At the DFT-r2SCAN level, BaTa4O6 (space group #123) shows a shear modulus G of 136 GPa and a tensile modulus of 338 GPa.
According to r2SCAN+U, MnFeF5 (space group #15) has a shear modulus G of 31 GPa and a tensile modulus of 84 GPa.